First-principles data

We ran r²SCAN on a Zn atom (neighbours O at 1.87, 1.88 and 1.90 Å; nearest metal Ga at 2.83 Å; 2.78 Å from the defect) at an O vacancy holding one H (charge 0; as H on metal; the missing O was bonded to 2 Ga and 1 Zn; nearest metals Ga at 2.1 Å, Ga at 2.5 Å, Zn at 2.7 Å, Ga at 3.4 Å and In at 3.4 Å) in amorphous InGaZnO4 of low density (5.24 g/cm³) (remark: a learned potential made the glass; this form is never the stable one in HSE06) and found that its l = 0 component of the spin population in the atom's PAW augmentation sphere is -0.001 electrons, its on-site p spin magnetisation within the PAW radius is -0.002 electrons and its d-orbital spin population in the atom's PAW sphere is 0.002 electrons.